the monoclinic BaAgBiSe$_3$ (010) surface (P2$_1$/m) (slab thickness = 4.3 Å) was studied in r2SCAN meta-GGA, where its E$_{vac}$ − E$_{CBM}$ equals 2.98 eV. Within DFT (PBEsol), the trigonal SrCuO$_6$I (11$\bar{2}$0) surface (P312) (slab thickness = 10.3 Å) is found to have a magnetic moment per atom of 0.06 μB/atom.